DFT results

In experiments on Al2HgS4 (I-4), the density is 4.11 g/cm³ (tetragonal, chalcopyrite type, X-ray density). According to r2SCAN+rVV10, defect chalcopyrite Al2HgS4 has a density of 4.07 g/cm³, an energy above competing phases of -17 meV/atom and a cohesive energy of 3.92 eV/atom.
According to PBE, AuCs2C6 (#164) has a density of 4.91 g/cm³, an energy above competing phases of 36 meV/atom, a cohesive energy of 5.82 eV/atom and a states at Fermi level of 0.32 per eV per atom.
According to r2SCAN, Sr2H2Se (I4/mmm) has a density of 4.20 g/cm³, an energy above competing phases of 46 meV/atom and a cohesive energy of 3.46 eV/atom.
According to r2SCAN, In7Nb2C (#166) has a density of 7.60 g/cm³, a cohesive energy of 3.89 eV/atom and a states at Fermi level of 0.42 per eV per atom.
At the r2SCAN level, CuSeS (#198) shows a density of 5.47 g/cm³, an energy above competing phases of 58 meV/atom, a cohesive energy of 3.26 eV/atom and a states at Fermi level of 0.53 per eV per atom.
At the r2SCAN+rVV10 level, HgSr2 (#139) shows a density of 5.47 g/cm³, an energy above competing phases of -6 meV/atom, a cohesive energy of 1.96 eV/atom and a states at Fermi level of 0.68 per eV per atom.
At the r2SCAN+rVV10 level, ScNaO2 (#15) shows a density of 3.69 g/cm³, an energy above competing phases of 29 meV/atom and a cohesive energy of 5.90 eV/atom.
At the r2SCAN level, TcLaSi3 (#107) shows a density of 5.71 g/cm³, a cohesive energy of 5.39 eV/atom and a states at Fermi level of 0.392 per eV per atom.
According to r2SCAN+rVV10, InLuO2 (#160) has a density of 8.16 g/cm³, an energy above competing phases of 288 meV/atom and a cohesive energy of 5.79 eV/atom.
According to r2SCAN, ScOF (#109) has a density of 3.19 g/cm³ and a cohesive energy of 6.51 eV/atom.
At the r2SCAN+rVV10 level, AlScBr6 (#146) shows a density of 4.02 g/cm³, an energy above competing phases of 10 meV/atom and a cohesive energy of 3.70 eV/atom.
Measurements on AgI (cubic) find a density of 5.67 g/cm³. Measurements on AgI (phase not stated) find a cohesive energy of 109 kcal/mol. At the r2SCAN level, AgI (#63) shows a density of 6.49 g/cm³, an energy above competing phases of 36 meV/atom and a cohesive energy of 2.34 eV/atom.
According to r2SCAN, Cs2S2O7 (#5) has a density of 3.36 g/cm³, an energy above competing phases of 15 meV/atom and a cohesive energy of 4.26 eV/atom.
At the rev-vdW-DF2 level, SrSiH6 (#166) shows a density of 2.61 g/cm³.
At the r2SCAN level, SbSO4Cl (#11) shows a density of 3.47 g/cm³ and a cohesive energy of 3.89 eV/atom.
At the r2SCAN level, stillwellite-type LaGeBO5 (#144) shows a density of 5.15 g/cm³ and a cohesive energy of 6.30 eV/atom.
According to r2SCAN+rVV10, WSn2O6 (#143) has a density of 6.73 g/cm³, an energy above competing phases of 155 meV/atom and a cohesive energy of 5.48 eV/atom.
In the lab, AgSbTe2 (Fm-3m) shows a density of 7.12 g/cm³ (X-ray density). At the HSE06 level, L11 AgSbTe2 shows a density of 7.11 g/cm³ and an energy above competing phases of 28 meV/atom.
At the r2SCAN level, NiLa2I2 (#187) shows a density of 5.22 g/cm³, an energy above competing phases of 206 meV/atom, a cohesive energy of 3.96 eV/atom and a states at Fermi level of 0.50 per eV per atom.
At the r2SCAN level, Al2RhRu (#225) shows a density of 8.13 g/cm³, an energy above competing phases of -19 meV/atom, a cohesive energy of 5.73 eV/atom and a states at Fermi level of 0.25 per eV per atom.
Measurements on BiPdTe (michenerite, P213) find a density of 10 g/cm³. According to r2SCAN+rVV10, BiPdTe (P-3m1) has a density of 9.61 g/cm³, a cohesive energy of 3.44 eV/atom and a states at Fermi level of 0.416 per eV per atom.
At the r2SCAN level, Mg3AsH (#221) shows a density of 2.98 g/cm³, a cohesive energy of 2.13 eV/atom and a states at Fermi level of 0.335 per eV per atom.
At the PBE level, SnPtLi2 (#216) shows a density of 8.47 g/cm³, an energy above competing phases of -107 meV/atom, a cohesive energy of 3.63 eV/atom and a states at Fermi level of 0.34 per eV per atom.
According to r2SCAN, WO (Pm-3m) has a density of 14.26 g/cm³, an energy above competing phases of 458 meV/atom, a cohesive energy of 6.52 eV/atom and a states at Fermi level of 0.71 per eV per atom.
At the r2SCAN level, Mg5Ca7Te4O24 (#146) shows a density of 4.61 g/cm³, an energy above competing phases of 38 meV/atom and a cohesive energy of 5.00 eV/atom.
According to r2SCAN+rVV10, ScCa2KO4 (#65) has a density of 3.50 g/cm³, an energy above competing phases of 29 meV/atom and a cohesive energy of 5.77 eV/atom.
According to r2SCAN, SrAu2Hg (Fm-3m) has a density of 11.82 g/cm³ and a states at Fermi level of 0.25 per eV per atom.
According to r2SCAN, Y2AlH2 (I4/mmm) has a density of 4.13 g/cm³, an energy above competing phases of 3 meV/atom, a cohesive energy of 3.98 eV/atom and a states at Fermi level of 0.24 per eV per atom.
At the r2SCAN+rVV10 level, PbBaF6 (#67) shows a density of 6.34 g/cm³, an energy above competing phases of 21 meV/atom and a cohesive energy of 4.32 eV/atom.
At the r2SCAN level, Lu2ScNiC4 (Immm) shows a density of 8.70 g/cm³, an energy above competing phases of 57 meV/atom, a cohesive energy of 6.43 eV/atom and a states at Fermi level of 0.25 per eV per atom.
At the r2SCAN level, LaIrAs (I41md) shows a density of 10.14 g/cm³, an energy above competing phases of 56 meV/atom, a cohesive energy of 5.81 eV/atom and a states at Fermi level of 0.52 per eV per atom.
At the PBEsol level, Al4CaNa (#216) shows a density of 2.29 g/cm³ and a states at Fermi level of 0.62 per eV per atom.